GGA-PBEsol gives BaCa2ZnSi2O8 in P-3m1 a formation energy of -2.85 eV per atom.